formula & system & functional & remark & result \\
\hline
substrate-free Hf0.5Zr0.5O2 film 8 cation layers thick, cut parallel to the (101) plane of the monoclinic P21/c crystal & Hf and Zr in alternate planes, with 3 H2O taken up on each face per 41 Å² cell & one-shot HSE06 on r2SCAN+rVV10 orbitals and geometries & not checked against measurements; sensitive to the arrangement of H; the k-mesh can miss a band edge & VBM depth below the mean vacuum level of the two faces 6.88 eV; electron affinity χ (two-surface average) 1.12 eV; computed band gap Eg (counting any surface states) 5.8 eV \\
Zn-doped polar orthorhombic Hf0.5Zr0.5O2 (Pca2₁) with Zn on 3.12% of cation sites and charge-compensating vacancies on 1.56% of O sites & (111) film at +2% biaxial strain, one quasi-random Zr16Hf15ZnO63 cell, single domain, axis 1 the long one and 3 along the polarization as counted from fluorite & PBEsol & not checked against measurements & C44 71 GPa; C55 59 GPa; C66 95 GPa \\
monoclinic hafnium dioxide & carbon–calcium complex (C_O–Ca_Hf), charge -1, spin 1/2, on the O site with 3 Hf at a mean 2.08 Å, about C1 symmetry, nucleus: O with 4 Hf at 2.11 to 2.23 Å, 2.69 Å from the atom with the most spin & r2SCAN on HSE06 geometries & in a test radical the isotropic part was over 25% off the all-electron value & isotropic hyperfine parameter a for ¹⁷O -6.84 MHz; ¹⁷O dipolar hyperfine coupling T (A∥ = a_iso + 2T) -2.15 MHz \\
Ag substituting for one Ti atom at a depth of 5.1 Å in Si/Ti-terminated Ti5Si3(0001) & - & r2SCAN+rVV10 on rescaled rev-vdW-DF2 geometries & the same calculation in rev-vdW-DF2 missed its lab check on pure metals; the slab may have a lower magnetic state; not fully relaxed & reaction energy ΔE for host + Ag(s) → Ag-substituted host + Ti(s) 2.07 eV \\
Al(CH3)3* → Al(CH3)2* + CH3* on F-precovered, Al-terminated Al3Ti(110) (15.0 F/nm²) & 1.4 nm² cell & RPBE//rev-vdW-DF2 & the surface itself rearranges; the layer has a lower arrangement that the search missed; the saddle has no imaginary mode on a rigid slab; may include a further rebuilding of the surface; the saddle is mainly another motion than the bond's breaking & Ea from the adsorbed reactant 1.00 eV \\
intermediate minimum on the potential energy surface for the gas-phase oxidative addition RuCl2(CO)2 + CH4 → RuH(CH3)Cl2(CO)2 & singlet, with both the old and the new bonds & PBE0-D3(BJ)//ωB97X-D3(BJ) & not checked against measurements & enthalpy minus the summed enthalpies of the isolated reactants, all at 298 K -20.6 kJ/mol \\
H/Si(110) at a coverage of one H on every top-layer Si atom & etch step (*Si)(*SiH)SiI2 → the surface without it + SiI2(g) (SiI2 leaving; once the site has reacted with 1 HI), 1.25 nm² cell & HSE06-D3(BJ)//r2SCAN+rVV10 with a ωB97M-V cluster correction & r2SCAN+rVV10 missed its lab check on desorption & reaction energy (products separated) 1.10 eV; desorption energy E_des of the volatile product 0.68 eV \\
gas-phase ion-pair formation e⁻ + InMe2(NMe2) → InMe2⁻ + NMe2⁺ (rearranged) + e⁻ & - & CCSD(T)//ωB97X-D3(BJ) & not checked against measurements & thermodynamic energy threshold E_thr at 0 K 7.22 eV \\